[PBE0] akdalaite (HAl5O8), neutral oxygen vacancy (site 3 of 4), supercell of 28 atoms: theoretical widest gap near the Fermi level = 4.737 eV, theoretical gap between filled and empty levels = 4.737 eV
[SCAN] HfTiSiGe (Pm), As substituting for Ge (9-fold site), 12.5% As: density of states within about 0.4 eV of the Fermi level = 0.332 states/eV per atom
[DFT (PBE)] Nb2WMo (Cmmm), (010) surface, 6.8 Å film: work function = 4.64 eV
[r2SCAN meta-GGA] half-Heusler HfPdSn (F-43m), neutral tin vacancy, 24-site supercell, all Δμ = 0 relative to the elemental phases: defect formation energy = 4.30 eV
[PBEsol+D3(BJ)] In (0001) (P63/mmc), 8.3 Å slab: density of states within about 0.2 eV of the Fermi level = 0.470 states/eV per atom
[DFT (PBE)] Li4ZnCd3P4 (P-43m): bulk modulus = 56 GPa
[DFT (PBE)] In2Ga3As5 (R3m), (11-20) surface, 4.1 Å film: electron affinity = 3.64 eV
[DFT (PBEsol)] Zr2NbC2N (10-10) (P-3m1), 11.2 Å slab: surface energy = 3.57 J/m2
[DFT-LDA] Pb3SSe2 (Immm), (001) surface, 19.2 Å film: ionization energy = 4.73 eV
[HSE06@PBE] InSe (R3m), two-dimensional (2D) nanosheet, 3L: theoretical smallest direct gap = 1.427 eV; vs lab value: bulk InSe (rhombohedral, R3m): smallest direct gap = 1.35 eV
[r2SCAN meta-GGA] IrPt3Si4 (Pm), silicon-site indium (site 4 of 4), 1-in-16 replacement (remark: doubtful: it includes the strain energy of another functional's geometry): substitution energy = 0.88 eV
[r2SCAN meta-GGA] NbAs (110) (I41md), 8.5 Å slab (remark: doubtful: it includes the strain energy of another functional's geometry): surface energy = 1.90 J/m2